First-principles data

| formula | symmetry | functional | shear modulus [GPa] | Young's modulus [GPa] |
|---|---|---|---|---|
| YNiH3 | Cmcm | DFT (r2SCAN) | 64 | 159 |